First-principles data

HLE16 gives a sheet of Pd2GeO6 (C2/m) (3 layers) an electron effective mass m* of 1.32 m_e.
rMS-RPBEl gives CaMg2CdTe2Se2 (#139) an electron effective mass m* of 0.25 m_e.
r²SCAN+D3(BJ)-ATM predicts that BiSO (#139) has an electron effective mass m* of 0.35 m_e.
r²SCAN-L predicts that ZrPd2O6 (#162) has an electron effective mass m* of 0.86 m_e.
PBEsol predicts that BiGaO3 (#62) (remark: doubtful) has an electron effective mass m* of 0.63 m_e.
r²SCAN+D3(BJ) predicts that Cs2CaCd2S4 (#12) has an electron effective mass m* of 0.31 m_e.
rVV10 gives a freestanding sheet of Sb2S3 (#11) (2-layer slab) an electron effective mass m* of 0.30 m_e.
LDA+U gives a freestanding sheet of CrGe2F6 (#2) (2-layer slab) an electron effective mass m* of 1.26 m_e.
N12 gives CdMn2Br6 (C2/m) an electron effective mass m* of 1.88 m_e.
PBEsol predicts that CsRb2Au3Sb2 (R-3m) has an electron effective mass m* of 0.26 m_e.
rVV10 predicts that a freestanding sheet of InGaSe3 (#12) (2-layer slab) has an electron effective mass m* of 0.14 m_e.
r2SCAN predicts that SrSiBi2O8 (#147) has an electron effective mass m* of 0.35 m_e.
GLLB-SC predicts that KTaO3 (#38) has an electron effective mass m* of 0.52 m_e. In experiments on KTaO3 (phase not stated), the electron mass is 0.8 m_e (n-type, slightly oxygen-deficient, from transport, transport measurements).
r²SCAN+rVV10 predicts that PbSbO2I (#63) has an electron effective mass m* of 0.36 m_e.
HSE06+D3 predicts that a freestanding sheet of BiSeI (#11) (3-layer slab) has an electron effective mass m* of 0.21 m_e.
r2SCAN predicts that ordered BaSn0.75Ge0.25O3 (#1) has an electron effective mass m* of 0.48 m_e.